DFT results

Formula  Space group  System  Method  Remark  Result
hydroxylated monoclinic HfO2(-111), with 2.3 terminal OH, 2.3 bridging OH and 2.3 H2O per nm²  -  reaction O-H* + AlMe2(OiPr) → O-AlMe(OiPr)* + CH4 (first ligand exchange), 1.31 nm² cell  HSE06-D3(BJ)//r2SCAN+rVV10  not checked against measurements; other bonds change too  E_ads before reaction (negative = bound) -2.54 eV
4H-SiC  P6_3mc, No. 186  scandium-for-silicon substitution, 4H polytype, charge 0, spin 1/2, on the quasi-cubic site of Si, about Cs symmetry, nucleus: C with 3 Si at 1.86 to 1.88 Å and 1 Sc at 2.16 Å, with the most spin  PBEsol on HSE06 geometries  -  A_iso(¹³C) 29.8 MHz; axial component b of the carbon-13 hyperfine tensor (A∥ = a + 2b) 31.1 MHz; N↑ − N↓ in the atom's Voronoi cell 0.327 electrons
a-In-Zn-O (cation ratio In:Zn = 1:1)  -  H atom (neighbours Zn at 1.65 Å (which has 3 O), In at 1.82 Å (4 O); nearest O at 2.72 and 2.91 Å) at an O vacancy holding one H (charge +1; as H on metal; the missing O was bonded to 1 In and 2 Zn; nearest metals Zn at 1.8 Å, In at 2.1 Å, Zn at 2.4 Å, Zn at 3.4 Å and Zn at 3.5 Å)  r2SCAN  such values missed their lab check, which had only other elements; a learned potential made the glass; the structure isn't a minimum in HSE06  ²H NMR quadrupolar coupling parameter C_Q 0.062 MHz; EFG asymmetry parameter η 0.53
B1 MgO  -  magnesium monovacancy adjacent to a lithium-for-magnesium substitution, in the lowest-lying minimum on its diffusion path  HSE06  the pair may not be bound; a rival form or path lies close; not checked against measurements  lowest principal value of the defect elastic dipole, q = -3, Fermi energy at the valence-band maximum (expansion positive) 5.6 eV; middle of the three eigenvalues of the elastic dipole P, charge state q = -3, Fermi level pinned at the VBM, P > 0 for expansion 8.3 eV; highest principal component of the elastic dipole tensor, P_max (charge state -3, Fermi level at the valence band maximum, positive for expansion of the host) 8.3 eV